PBEsol on HSE06 geometries run on hexagonal GaN, K_Ga, charge -1, spin 1/2, about Cs symmetry, nucleus: Ga with 4 N at 1.94 to 1.98 Å, 4.95 Å from the atom with the most spin (remark: the isotropic part lacks core polarization) finished: A_iso(⁶⁹Ga) = -5.48 MHz, ⁶⁹Ga anisotropic hyperfine parameter b (A∥ = a + 2b) = -0.10 MHz
HSE06 run on β-Ga2O3 [C2/m], Fe on Ga's site next to interstitial Li, charge +1, spin 5/2, on the Ga site with 6 O at a mean 2.00 Å, about C1 symmetry, nucleus: Ga with 4 O at 1.83 to 1.86 Å, 3.3 Å from the atom with the most spin (remark: the isotropic part lacks core polarization) finished: A_iso(⁶⁹Ga) = 5.27 MHz, ⁶⁹Ga anisotropic hyperfine parameter b (A∥ = a + 2b) = 0.80 MHz
HSE06 run on zinc-blende GaAs, Si_As-Ga_As complex, charge +1, spin 1, about Cs symmetry, nucleus: Ga with 3 As at 2.43 to 2.46 Å and 1 Ga at 2.58 Å, 2.58 Å from the atom with the most spin (remark: the ground state is unsure; the isotropic part lacks core polarization) finished: A_iso(⁶⁹Ga) = 43.0 MHz, ⁶⁹Ga anisotropic hyperfine parameter b (A∥ = a + 2b) = 23.8 MHz